DFT results

* CsInTe2 [C2/c]: B3LYP calculated direct band gap 2.32 eV